HSE06 predicts that the (110) surface of MgHfPt2Bi2 (I-42d) (6.8 Å film) has a calculated bandgap of 0.00 eV.

r²SCAN predicts that the (11-20) surface plane of NiGeO3 (R-3) (7.4 Å thick layer) has a calculated bandgap of 1.62 eV.

r²SCAN+SOC gives the (100) surface of Ca3Pd2Au7 (C2/m) (9.0 Å film) a calculated bandgap of 0.00 eV.

HSEsol gives the (001) surface plane of Pd5S2 (C2/c) (5.3 Å thick layer) a calculated bandgap of 0.00 eV.

PBEsol+DMFT gives TaCo4Al3 (I4/mmm) a calculated bandgap of 0.00 eV.

DSH gives Rb2TeCl4Br2 (I4/mmm) a calculated bandgap of 4.32 eV.

r²SCAN+D3(BJ)-ATM gives Sc2CuS (Cmcm) a calculated bandgap of 0.00 eV.

HSE06 predicts that the (110) surface plane of Co2PdNi2 (I4/mmm) (5.4 Å thick layer) has a calculated bandgap of 0.00 eV.

HSE06 predicts that the (100) surface plane of FrNaH2 (P4/nmm) (13.5 Å thick layer) has a calculated bandgap of 3.34 eV.

GGA-PBEsol gives the (010) surface plane of BaCaSi (Pnma) (7.5 Å thick layer) (remark: doubtful: the gap is so narrow that the bands may be crossed or inverted) a calculated bandgap of 0.09 eV.

HSE06 gives ScCoBN (P4/nmm) a calculated bandgap of 0.00 eV.

GGA-PBEsol predicts that the (110) surface plane of Fr2NaAlCl6 (Fm-3m) (7.3 Å thick layer) has a calculated bandgap of 3.91 eV.

HSE12s gives the (101) surface plane of CaCu4Zn2 (I4/mmm) (11.7 Å thick layer) a calculated bandgap of 0.00 eV.

HSE06 gives TaVN (P3m1) a calculated bandgap of 0.00 eV.

GGA-PBEsol predicts that a slab model of the (10-10) surface of Fe6Co5Ni (around 10 Å thick, {211} surface in the parent cubic setting, substitutional Pt on the outermost Fe sites) has a calculated bandgap of 0.00 eV.

GAM predicts that the (110) surface plane of PdNiZnIn (F-43m) (8.7 Å thick layer) has a calculated bandgap of 0.00 eV.

GW (G0W0 from HSE06) predicts that ScSbS3 (C2/m) has a calculated bandgap of 1.32 eV.

HISS gives the (010) surface plane of OsBiSe (P21/c) (12.8 Å thick layer) a calculated bandgap of 0.46 eV.

HISS gives the (100) surface plane of TlAsSe3 (P21) (14.3 Å thick layer) a calculated bandgap of 1.64 eV.

HSE06 gives the (11-20) surface plane of AuCu2InSn4 (P-3m1) (10.8 Å thick layer) a calculated bandgap of 0.00 eV.

GW (G0W0 from r²SCAN) gives Ba3TaN3 (Cmcm) a calculated bandgap of 1.05 eV.

HISS predicts that the (11-20) surface plane of BaIrNiCu (R3m) (6.3 Å thick layer) has a calculated bandgap of 0.00 eV.

HSE03 gives the (001) surface plane of NiCuTe (P4/nmm) (5.8 Å thick layer) a calculated bandgap of 0.00 eV.

HSE06 gives Pb4Hg4Se7S (P3m1) a calculated bandgap of 1.02 eV.

N12-SX predicts that the (11-20) surface of KCdSbCl6 (P312) (13.7 Å film) has a calculated bandgap of 4.31 eV.

HSEsol gives the (110) surface of TiV5 (C2/m) (14.5 Å film) a calculated bandgap of 0.00 eV.

HSE06 predicts that the (100) surface of Zr2N2O (I4/mmm) (8.0 Å film) has a calculated bandgap of 3.37 eV.

HSE06 predicts that Sr2Pb4Te3Se3 (C2/m) has a calculated bandgap of 1.30 eV.

LDA gives the (100) surface plane of Zr2Co2Sn (P4/mbm) (10.6 Å thick layer) a calculated bandgap of 0.00 eV.

HSEsol+SOC predicts that a (100) film of CaAu2GaAl (about 8 Å thick, with Mg for the outermost Al) has a calculated bandgap of 0.00 eV.

BEEF-vdW predicts that Sr8Sn6SiGe (Fmm2) has a calculated bandgap of 0.00 eV.

GGA-PBEsol predicts that the (010) surface plane of AcBr2I (Cmcm) (12.2 Å thick layer) has a calculated bandgap of 2.85 eV.